Computed values

When a (100) film of TiPd2Sn (thickness ≈ 8 Å, indexed as {110} in the underlying tetragonal cell, Ni substituted for the outermost Pd) is calculated with GGA-PBEsol, the calculated band-gap energy is 0.00 eV. We ran PET-OMat-S (machine-learned potential) on Se substituting for As (site 5 of 5) in GaAl5As5Sb in Pm (1 in 20) and found that its substitution energy E_sub is -0.20 eV. When MgAgInSe3 (010) in Cm, monoclinic (4.2-Å-thick slab) is calculated with r2SCAN meta-GGA, the surface energy σ is 0.34 J m⁻². When Ca3As2P in P-62m, hexagonal is calculated with r2SCAN meta-GGA, the calculated E_LUMO − E_HOMO is 0.173 eV. We ran GGA-PBEsol on Sn substituting for Al (site 2 of 2) in Ti4CuAl3 in P4/mmm (1 in 12) and found that its substitution energy E_sub is 0.08 eV. We ran HSE06 hybrid DFT on TiAu9 (010) in C2/m, monoclinic (6.0-Å-thick slab) and found that its calculated band-gap energy is 0.00 eV. We ran r2SCAN meta-GGA on LaPdIn4 (110) in Cmcm, orthorhombic (4.4-Å-thick slab) and found that its work function is 3.80 eV. We ran vdW-DF3-opt2 on SbH4Br in P4/nmm and found that its elastic tensor component C44 is 13.76 GPa and its VRH Poisson's ratio is 0.281. When FePdP (100) in P4/nmm, tetragonal (7.2-Å-thick slab) is calculated with HSE06 hybrid DFT, the calculated band-gap energy is 0.00 eV. We ran PET-OMat-S (machine-learned potential) on Au2Ga2Sb in P63/mmc, hexagonal and found that its elastic tensor component C44 is 16.71 GPa, its VRH Poisson's ratio is 0.397, its longitudinal wave velocity of the polycrystalline aggregate is 3.085 km/s, its S-wave velocity of the polycrystalline material is 1.275 km/s and its Debye temperature from elastic constants is 154.2 K. We ran TASK on the (100) surface of B19 TiPd in Pmma (13.6 Å film) and found that its work function is 3.67 eV. We ran GGA-PBEsol on Cs2In2As2O (010) in C2/m, monoclinic (10.8-Å-thick slab) and found that its CBM depth below vacuum is 3.06 eV. When MgY2Se3 (001) in I4/mmm, tetragonal (8.6-Å-thick slab) is calculated with HSE06 hybrid DFT, the calculated band-gap energy is 0.00 eV. When Pd13Tl9 in P-3m1 is calculated with r2SCAN meta-GGA, the average DOS within approximately ±0.4 eV of the Fermi level is 0.346 states/eV per atom. When RbCdInCl6 (11-20) in P312, trigonal (10.0-Å-thick slab) is calculated with HSE06 hybrid DFT, the calculated min. direct gap is 4.656 eV. When a sheet of NbW2MoS8 in Pm, monoclinic (1-layer) is calculated with r2SCAN+D3(BJ), the average DOS within approximately ±0.2 eV of the Fermi level is 0.273 states/eV per atom.